low-density amorphous InGaZnO4 (5.24 g/cm³), O atom (bonded to 1 In, 1 Ga and 1 Zn at 1.87 to 2.11 Å), defect-free, quenched sample 4; LAK on r2SCAN geometries (remark: such values missed their lab check; a learned potential made the glass); ¹⁷O quadrupole coupling C_Q (eQV_zz/h): 4.06 MHz